Formula, Space group, Functional, net spin moment [μB/atom]
VMo₂PtS₈, P2/m, r²SCAN+rVV10, 0.10